Computed values

Formula, Space group, Case, Method, Remark, Electron affinity [eV], lab value
orthorhombic ordered Sn₀.₅Si₀.₅O₂, "Cmmm, #65", "(010) slab, 13.0 Å thick", DFT (LDA), -, 6.6, -
B-O₅Ta₂, -, "(001) slab, 10.7 Å thick", DFT-PBEsol, -, 5.6, O5Ta2 (phase not stated): electron affinity 3.3 eV
Y3In2N5, R-3m, "(11-20) surface, 3.4 Å film", DFT-r2SCAN, -, 2.8, -
rhombohedral ordered CaSe₀.₅Te₀.₅, "R3̄m, #166", "(112̄0) slab, 8.7 Å thick", PBEsol+D3(BJ), -, 2.7, -
tetragonal ordered Hf₀.₅Zr₀.₅O₂, "I4₁/a, #88", "(110) slab, 7.1 Å thick", DFT-PBE, -, 2.2, -
PbCdS2, R-3m, "(10-10) surface, 5.8 Å film", SCAN, -, 3.8, -
cotunnite-type CaF₂, -, "(010) slab, 7.3 Å thick", DFT-PBE, -, 1.4, -
rhombohedral BrCl₄Na₄Tl, "R3̄m, #166", "(112̄0) slab, 4.1 Å thick", DFT-PBE, -, 2.1, -
monoclinic MoSeTe₃W, "Pm, #6", "2D sheet, number of layers: 2", PBE0@PBE, doubtful, 3.5, -
rhombohedral KCrS₂ (potassium chromium sulfide), "R3̄m, #166", "(112̄0) slab, 7.2 Å thick", DFT (LDA), -, 3.1, -
cubic CsKSnCl₆ (cesium potassium tin chloride), "F4̄3m, #216", "(110) slab, 3.7 Å thick", DFT-PBE, -, 4.2, -
tetragonal CdMoO₆Te, "P4̄2₁m, #113", "2D sheet, 1-layer slab", DFT-PBE, -, 5.0, -
ferroelectric LiNbO₃, "R3c, #161", "(112̄0) slab, 5.1 Å thick", HSE06@PBE, -, 2.0, LiNbO3 (R3c): electron affinity 1.5 eV
monoclinic ordered KCl₀.₆Br₀.₄, "C2/m, #12", "(100) slab, 6.6 Å thick", HSE06@PBE, -, 1.9, -
β-Y2Si2O7, C2/m, "(110) surface, 5.4 Å film", PBE0@PBE, -, 1.6, -
rhombohedral BiGeScTe₄, "R3m, #160", "2D sheet, 1-layer slab", rev-vdW-DF2, doubtful, 5.0, -